Simulation summary

[PBE+D3(BJ)] 3R-molybdenum disulphide [R3m], 2D sheet, thickness of 2 layers (remark: doubtful): conduction band minimum below the vacuum level = 4.2 eV [lab value: MoS2 (P63/mmc): electron affinity = 4 eV]
[MS2] Ge₃SSeTe [Cm] (remark: doubtful: the gap is so narrow that the bands may be crossed or inverted): computed bandgap energy = 0.1 eV
[r2SCAN] lead iron tantalate [P4/mmm] (remark: not the ground state): net spin moment = 0.5 Bohr magnetons per atom
[MACE-MPA-0 (machine-learned potential)] SnSiO₄ [P2]: bulk modulus B0 = 27 GPa